{"compound": "orthorhombic BaCl₂", "method": "PET-MAD-S 1.6 (machine-learned potential)", "E_form [eV per atom]": -2.97, "observed": "formation enthalpy = -205.6 kcal/mol (298 K)"}
{"compound": "CoNiGeSi", "space_group": "P21", "method": "SevenNet-0 (machine-learned potential)", "E_form [eV per atom]": -0.38}
{"compound": "Ca2 F1 N1", "space_group": "R-3m, No. 166", "method": "PBEsol+D3(BJ)", "remark": "doubtful: it includes the strain energy of another functional's geometry", "E_form [eV per atom]": -2.19}
{"compound": "Ag1 Mg2 Sn2", "space_group": "I4₁/amd, No. 141", "method": "DFT-PBEsol", "E_form [eV per atom]": -0.12}
{"compound": "Ge1 O4 Zr1", "space_group": "C2/m, No. 12", "method": "DFT-r2SCAN", "remark": "doubtful: it includes the strain energy of another functional's geometry", "E_form [eV per atom]": -2.67}
{"compound": "TiO₂(B)", "method": "SevenNet-l3i5 (machine-learned potential)", "E_form [eV per atom]": -3.06, "observed": "TiO2 (phase not stated): formation enthalpy = -938.7 kJ/mol (298 K)"}
{"compound": "Bi1 Li1 O3", "space_group": "R-3, No. 148", "method": "DFT-PBE", "E_form [eV per atom]": -1.18}
{"compound": "orthorhombic WTe₂", "system": "nanosheet, 1 layer", "method": "PBE+D3(BJ)", "E_form [eV per atom]": 0.03}
{"compound": "Cd2 Hg1 S4 Se1 Zn2", "space_group": "Cm, No. 8", "method": "DFT-PBE", "E_form [eV per atom]": -0.57}
{"compound": "Lu1 Ni2 Sb2 Sc1", "space_group": "R3m, No. 160", "method": "DFT-PBE", "remark": "doubtful: it includes the strain energy of another functional's geometry", "E_form [eV per atom]": -0.84}
{"compound": "C2 Pd1 Rb2", "space_group": "P-3m1, No. 164", "method": "DFT-r2SCAN", "E_form [eV per atom]": -0.10}
{"compound": "Bi1 Ge1 Sb1 Te4", "space_group": "R3m, No. 160", "system": "nanosheet, 1 layer", "method": "r2SCAN+rVV10", "remark": "doubtful: it includes the strain energy of another functional's geometry", "E_form [eV per atom]": -0.10}
{"compound": "Sb1 Se4 V1", "space_group": "P2/m, No. 10", "system": "nanosheet, 1 layer", "method": "PBE+D3(BJ)", "E_form [eV per atom]": -0.27}
{"compound": "Ge2 Sn1 Te3", "space_group": "Cm, No. 8", "method": "TPSS", "remark": "doubtful: it includes the strain energy of another functional's geometry", "E_form [eV per atom]": -0.17}
{"compound": "Cd1 Cl12 Ge1 Hf2", "space_group": "R-3m, No. 166", "method": "DFT-r2SCAN", "remark": "doubtful: it includes the strain energy of another functional's geometry", "E_form [eV per atom]": -1.67}
{"compound": "Se2 V1", "space_group": "P-3m1, No. 164", "system": "nanosheet, 1 layer", "method": "PBE+D3(BJ)", "remark": "not the ground state", "E_form [eV per atom]": -0.57}